Simulation summary

According to RPBE, diffusion of the pair of substitutional Ru and a vacancy on Ti sites along the (011) twin boundary in C54 TiSi2 (axes labelled shortest to longest as a, b, c) (remark: not checked against measurements) has a defect segregation energy with respect to bulk TiSi<sub>2</sub> (negative = bound) of -0.31 eV.